| Crystal | Space group | Case | Functional | Result |
|---|---|---|---|---|
| Ti8SiGeC4S2 | Imm2 | at 4 GPa | PBEsol | density of electronic states g(E) within roughly 0.4 eV on either side of the Fermi level 0.335 states/eV per atom |
| C4H6Se2 | Fdd2 | - | rVV10 | calculated energy gap 2.60 eV |